DFT results

Q: What does DFT-PBEsol give for perovskite-type BaTiO₃ incorporating 2 H in the interstices and 1 vacancy on the Ba sublattice per 8 formula units (most stable configuration found, fully relaxed, P1 symmetry, pseudocubic a ≤ b ≤ c, clamped single-domain values at 0 K) (remark: the same calculation in r2SCAN+rVV10 missed its lab check; the cell is polar, so this may be a frozen ferroelectric's response)?
A: The relative permittivity ε_r in the a direction from the D–E chord between ±1 MV/cm is 84.6, the induced polarization P_ind (1 MV/cm, E ∥ a, stiffer sense) is 6.52 μC/cm2, the energy storage density (ESD) at 1 MV/cm in the stiffer of the ±a directions is 2.96 J/cm³, the field-induced polarization along a at 1 MV/cm (softer sense) is 8.29 μC/cm2 and the energy storage density at 1 MV/cm along the a axis, in the softer sense is 4.01 J/cm³.

Q: What does DFT (LDA) give for a SrHfO₃-based perovskite alloy with 1 Mg on the Hf sublattice and 2 La on the Sr sublattice per 8 formula units (most stable configuration found, fully relaxed, P1 symmetry, pseudocubic a ≤ b ≤ c, clamped single-domain values at 0 K) (remark: not checked against measurements)?
A: The relative permittivity ε_r in the a direction from the D–E chord between ±1 MV/cm is 27.5, the induced polarization P_ind (1 MV/cm, E ∥ a, stiffer sense) is 2.35 μC/cm2, the energy storage density (ESD) at 1 MV/cm in the stiffer of the ±a directions is 1.17 J/cm³, the field-induced polarization along a at 1 MV/cm (softer sense) is 2.35 μC/cm2 and the energy storage density at 1 MV/cm along the a axis, in the softer sense is 1.18 J/cm³.

Q: What does DFT-PBEsol give for perovskite SrHfO3 with 1 Ga for Hf and 1 Ta for Hf in 8 formula units (lowest arrangement found, stress-free, space group P-1, pseudocubic axes a ≤ b ≤ c, single domain at 0 K and fixed strain) (remark: not checked against measurements)?
A: The c-axis large-signal dielectric constant κ for a ±1 MV/cm field swing is 35.5, the induced polarisation along the c axis at 1 MV/cm is 3.05 μC/cm2 and the stored energy density ∫E dP from 0 to 1 MV/cm along c is 1.53 J/cm³.

Task: estimate the r2SCAN+rVV10 with PBEsol's Born charges and ε∞ result for ZnO in the rock-salt structure (stress-free, space group Fm-3m, pseudocubic axes a ≤ b ≤ c, single domain at 0 K and fixed strain) (remark: not checked against measurements).
Answer: c-axis large-signal dielectric constant κ for a ±1 MV/cm field swing 22.0, induced polarisation along the c axis at 1 MV/cm 1.86 μC/cm2 and stored energy density ∫E dP from 0 to 1 MV/cm along c 0.92 J/cm³

Q: What does DFT (LDA) give for perovskite BaSnO3 ((001) film at +1% biaxial strain, space group Fmmm, pseudocubic axes a ≤ b, single domain at 0 K and fixed strain) (remark: not checked against measurements; its symmetry isn't settled)?
A: The large-signal ε_r (E ⊥ film plane, ±1 MV/cm) is 19.3, the out-of-plane polarization change ΔP_⊥ under an applied field of 1 MV/cm is 1.62 μC/cm2 and the ESD (1 MV/cm, field normal to film) is 0.81 J/cm³.

Q: What does r2SCAN+rVV10 with PBEsol's Born charges and ε∞ give for Zr-doped BaTiO₃ perovskite (5 Zr replacing Ti per 8 f.u.) (one quasi-random cell, stress-free, space group Amm2, pseudocubic axes a ≤ b ≤ c, single domain at 0 K and fixed strain) (remark: not checked against measurements; functionals give different space groups; the cell is polar, so this may be a frozen ferroelectric's response)?
A: The relative permittivity ε_r in the a direction from the D–E chord between ±1 MV/cm is 81.0, the dielectric polarisation induced along a by a 1 MV cm⁻¹ field is 7.08 μC/cm2 and the dielectric energy density under a field of 1 MV/cm applied along a is 3.39 J/cm³.

Task: estimate the r2SCAN+rVV10 with PBEsol's Born charges and ε∞ result for anatase TiO2 with 1 Ga for Ti and 1 interstitial Li in 8 formula units (lowest arrangement found, stress-free, space group P222, the ideal anatase cell's axes a ≤ b, single domain at 0 K and fixed strain) (remark: this method missed its lab check).
Answer: dielectric constant along b between fields of ±1 MV/cm 68.7, induced polarization ΔP along b at E = 1 MV/cm 5.99 μC/cm2 and ESD at 1 MV/cm along b 2.89 J/cm³

Q: What does DFT (LDA) give for the 8-formula-unit anatase TiO₂ supercell with 4 Ge substituted for Ti (single stress-free SQS cell, P2221, axes as in undistorted anatase, a ≤ b, mechanically clamped monodomain at 0 K) (remark: the same calculation in r2SCAN+rVV10 missed its lab check)?
A: The dielectric constant along b between fields of ±1 MV/cm is 21.5, the induced polarization ΔP along b at E = 1 MV/cm is 1.82 μC/cm2 and the ESD at 1 MV/cm along b is 0.91 J/cm³.

Q: What does r2SCAN+rVV10 with PBEsol's Born charges and ε∞ give for rutile-phase TiO₂ ((110) film clamped to the lattice of RuO2, space group Cmm2, the ideal rutile cell's axes a ≤ b, single domain at 0 K and fixed strain) (remark: this method missed its lab check; the cell is polar, so this may be a frozen ferroelectric's response; undoped rutile TiO2 comes out much too soft)?
A: The large-signal ε_r (E ⊥ film plane, ±1 MV/cm) is 176, the out-of-plane polarization change ΔP_⊥ under an applied field of 1 MV/cm is 15.52 μC/cm2 and the ESD (1 MV/cm, field normal to film) is 7.73 J/cm³.

Q: What does r2SCAN+rVV10 with PBEsol's Born charges and ε∞ give for the 8-formula-unit anatase TiO₂ supercell with 1 Hf substituted for Ti ((001) film coherently strained by -2% in plane, P4̄, undistorted anatase frame with a ≤ b, monodomain at 0 K and fixed strain) (remark: this method missed its lab check)?
A: The large-signal ε_r (E ⊥ film plane, ±1 MV/cm) is 24.9, the out-of-plane polarization change ΔP_⊥ under an applied field of 1 MV/cm is 2.12 μC/cm2 and the ESD (1 MV/cm, field normal to film) is 1.06 J/cm³.

Q: What does DFT (LDA) give for a coherent rutile TiO₂/SiO₂ multilayer with periodic (110) stacking (3 and 1 cation planes in turn, stress-free, space group Pmmm, the ideal rutile cell's axes a ≤ b, single domain at 0 K and fixed strain) (remark: the same calculation in r2SCAN+rVV10 missed its lab check; functionals give different space groups; undoped rutile TiO2 comes out much too soft)?
A: The dielectric constant perpendicular to the layers from a finite difference between ±1 MV/cm is 41.7, the P(1 MV/cm) − P(0) normal to the layers is 3.61 μC/cm2 and the stored energy density ∫E dP from 0 to 1 MV/cm normal to the layers is 1.80 J/cm³.

Q: What does DFT (LDA) give for rutile TiO2 with 2 Al for Ti and 1 O vacancy in 8 formula units (one quasi-random cell, stress-free, space group Cm, the ideal rutile cell's axes a ≤ b, single domain at 0 K and fixed strain) (remark: the same calculation in r2SCAN+rVV10 missed its lab check; undoped rutile TiO2 comes out much too soft)?
A: The dielectric constant along b between fields of ±1 MV/cm is 44.6, the induced polarisation along the b axis at 1 MV/cm, in the stiffer sense is 3.80 μC/cm2, the energy storage density at 1 MV/cm along b, in the stiffer direction is 1.87 J/cm³, the ΔP_b from 0 to 1 MV/cm (E ∥ b, softer sense) is 3.92 μC/cm2 and the volumetric capacitive energy density at 1 MV cm⁻¹ along b, for the field sign giving the larger induced polarization is 1.96 J/cm³.

Task: estimate the DFT-PBEsol result for rutile-phase TiO₂ ((101) film strained 50% of the way to the lattice of IrO2, space group P21/c, the ideal rutile cell's axes, single domain at 0 K and fixed strain) (remark: the same calculation in r2SCAN+rVV10 missed its lab check; undoped rutile TiO2 comes out much too soft).
Answer: large-signal ε_r (E ⊥ film plane, ±1 MV/cm) 345, out-of-plane polarization change ΔP_⊥ under an applied field of 1 MV/cm 30.43 μC/cm2 and ESD (1 MV/cm, field normal to film) 10.69 J/cm³

Q: What does DFT (LDA) give for rutile-phase TiO₂ with 1 magnesium substituted for titanium and 1 interstitial magnesium for every 16 formula units (lowest-energy configuration found, relaxed at zero stress, space group Cm, ideal rutile axes a ≤ b, single domain, clamped, 0 K) (remark: the same calculation in r2SCAN+rVV10 missed its lab check; the rutile cell can't hold a distortion that may lower it; undoped rutile TiO2 comes out much too soft)?
A: The c-axis large-signal dielectric constant κ for a ±1 MV/cm field swing is 85.3, the induced polarisation along the c axis at 1 MV/cm is 7.47 μC/cm2 and the stored energy density ∫E dP from 0 to 1 MV/cm along c is 3.73 J/cm³.

Task: estimate the r2SCAN+rVV10 with PBEsol's Born charges and ε∞ result for Ga/Cl co-substituted anatase TiO₂ with 1 Ga on the Ti sublattice and 1 Cl on the O sublattice per 8 f.u. (lowest in energy of the arrangements tried, relaxed to σ_ij = 0, P1 space group, ideal anatase frame with a ≤ b, one domain, fixed-strain response at 0 K) (remark: this method missed its lab check).
Answer: relative permittivity ε_r in the a direction from the D–E chord between ±1 MV/cm 28.0, induced polarization P_ind (1 MV/cm, E ∥ a, stiffer sense) 2.38 μC/cm2, energy storage density (ESD) at 1 MV/cm in the stiffer of the ±a directions 1.18 J/cm³, field-induced polarization along a at 1 MV/cm (softer sense) 2.40 μC/cm2 and energy storage density at 1 MV/cm along the a axis, in the softer sense 1.20 J/cm³

Q: What does DFT (LDA) give for anatase TiO₂:Ga,H (2 Ga replacing Ti, 2 interstitial H, 8-formula-unit cell) (lowest in energy of the arrangements tried, relaxed to σ_ij = 0, P21 space group, ideal anatase frame with a ≤ b, one domain, fixed-strain response at 0 K) (remark: the same calculation in r2SCAN+rVV10 missed its lab check)?
A: The dielectric constant along b between fields of ±1 MV/cm is 37.6, the induced polarisation along the b axis at 1 MV/cm, in the stiffer sense is 3.21 μC/cm2, the energy storage density at 1 MV/cm along b, in the stiffer direction is 1.60 J/cm³, the ΔP_b from 0 to 1 MV/cm (E ∥ b, softer sense) is 3.26 μC/cm2 and the volumetric capacitive energy density at 1 MV cm⁻¹ along b, for the field sign giving the larger induced polarization is 1.63 J/cm³.

Q: What does r2SCAN+rVV10 with PBEsol's Born charges and ε∞ give for a (001) superlattice of rutile TiO2 and GeO2 (2 and 2 cation planes in turn, stress-free, space group P-421m, the ideal rutile cell's axes a ≤ b, single domain at 0 K and fixed strain) (remark: this method missed its lab check; undoped rutile TiO2 comes out much too soft)?
A: The dielectric constant perpendicular to the layers from a finite difference between ±1 MV/cm is 28.8, the P(1 MV/cm) − P(0) normal to the layers is 2.46 μC/cm2 and the stored energy density ∫E dP from 0 to 1 MV/cm normal to the layers is 1.23 J/cm³.

Q: What does DFT (LDA) give for perovskite-type SrTiO₃ co-doped on the O sublattice with 1 N and 1 F per 4 formula units (stress-free Pm cell, most stable ordering found, pseudocubic frame with a ≤ b ≤ c, single-domain state at 0 K, strain held fixed) (remark: the same calculation in r2SCAN+rVV10 missed its lab check; functionals give different space groups; the cell is polar, so this may be a frozen ferroelectric's response; omits the quantum motion that keeps real SrTiO3 non-polar)?
A: The dielectric constant along b between fields of ±1 MV/cm is 88.0, the induced polarization ΔP along b at E = 1 MV/cm is 7.70 μC/cm2 and the ESD at 1 MV/cm along b is 3.76 J/cm³.

Task: estimate the DFT (LDA) result for perovskite BaTiO3 with 2 Ga for Ti and 1 O vacancy in 8 formula units (lowest arrangement found, stress-free, space group P4mm, pseudocubic axes a ≤ b ≤ c, single domain at 0 K and fixed strain) (remark: the same calculation in r2SCAN+rVV10 missed its lab check; the cell is polar, so this may be a frozen ferroelectric's response).
Answer: dielectric constant along b between fields of ±1 MV/cm 98.6, induced polarization ΔP along b at E = 1 MV/cm 8.64 μC/cm2 and ESD at 1 MV/cm along b 3.59 J/cm³

Task: estimate the DFT-PBEsol result for rutile-phase TiO₂ ((100) film at +0.5% biaxial strain, space group C2, the ideal rutile cell's axes, single domain at 0 K and fixed strain) (remark: the same calculation in r2SCAN+rVV10 missed its lab check; its symmetry isn't settled; undoped rutile TiO2 comes out much too soft).
Answer: large-signal ε_r (E ⊥ film plane, ±1 MV/cm) 278, out-of-plane polarization change ΔP_⊥ under an applied field of 1 MV/cm 24.53 μC/cm2 and ESD (1 MV/cm, field normal to film) 10.33 J/cm³

Task: estimate the DFT (LDA) result for anatase-phase TiO₂ in which 1 Mg and 2 Ta replace Ti atoms in a cell of 16 formula units (stress-free P4̄m2 cell, most stable atomic arrangement found, axes from the ideal anatase lattice (a ≤ b), evaluated for a single domain at 0 K with strain clamped) (remark: the same calculation in r2SCAN+rVV10 missed its lab check).
Answer: dielectric constant along b between fields of ±1 MV/cm 50.2, induced polarization ΔP along b at E = 1 MV/cm 4.36 μC/cm2 and ESD at 1 MV/cm along b 2.17 J/cm³

Task: estimate the DFT (LDA) result for perovskite SrTiO3 with 2 Ta for Ti and 1 Sr vacancy in 8 formula units (lowest arrangement found, stress-free, space group P2, pseudocubic axes a ≤ b ≤ c, single domain at 0 K and fixed strain) (remark: the same calculation in r2SCAN+rVV10 missed its lab check; the cell is polar, so this may be a frozen ferroelectric's response; omits the quantum motion that keeps real SrTiO3 non-polar).
Answer: dielectric constant along b between fields of ±1 MV/cm 137, induced polarization ΔP along b at E = 1 MV/cm 12.09 μC/cm2 and ESD at 1 MV/cm along b 5.29 J/cm³

Task: estimate the DFT-PBEsol result for perovskite SrTiO3 with 2 Sn for Ti in 8 formula units (one quasi-random cell, stress-free, space group Cc, pseudocubic axes a ≤ b ≤ c, single domain at 0 K and fixed strain) (remark: the same calculation in r2SCAN+rVV10 missed its lab check; seems to include a switch that may be irreversible; the cell is polar, so this may be a frozen ferroelectric's response; omits the quantum motion that keeps real SrTiO3 non-polar).
Answer: c-axis large-signal dielectric constant κ for a ±1 MV/cm field swing 139, electric polarisation induced by a 1 MV/cm field in the less polarisable sense of the c axis 8.71 μC/cm2, stored energy density at 1 MV/cm along c (stiffer field polarity) 3.33 J/cm³, field-induced polarization at 1 MV/cm along c (softer field polarity) 15.65 μC/cm2 and U_stored (E = 1 MV/cm, E ∥ c, softer polarity) 3.39 J/cm³

Q: What does DFT (LDA) give for rutile TiO2 with 4 interstitial H and 1 Ti vacancy in 8 formula units (lowest-energy arrangement identified, unstressed, P1, a ≤ b in the ideal rutile setting, single-domain constant-strain response at 0 K) (remark: the same calculation in r2SCAN+rVV10 missed its lab check; undoped rutile TiO2 comes out much too soft)?
A: The dielectric constant along b between fields of ±1 MV/cm is 84.2, the induced polarisation along the b axis at 1 MV/cm, in the stiffer sense is 6.49 μC/cm2, the energy storage density at 1 MV/cm along b, in the stiffer direction is 3.11 J/cm³, the ΔP_b from 0 to 1 MV/cm (E ∥ b, softer sense) is 8.24 μC/cm2 and the volumetric capacitive energy density at 1 MV cm⁻¹ along b, for the field sign giving the larger induced polarization is 4.23 J/cm³.